Calculated properties

calcium silver germanide Ca3Ag2Ge in P4/mmm by HSE06 -> theoretical energy band gap 0.00 eV
zirconium iridium arsenide ZrIr2As2 in I4/mmm by PBEsol+SOC -> DOS within ~0.2 eV of EF 0.460 states/eV per atom
intermetallic MgYZn4 in P6/mmm by PBEsol -> B0 72 GPa
barium zirconium oxide BaZrO3 in I4/mcm by r²SCAN -> theoretical energy band gap 3.74 eV; vs measured: BaZrO3 (cubic perovskite, Pm-3m): band gap = 5.3 eV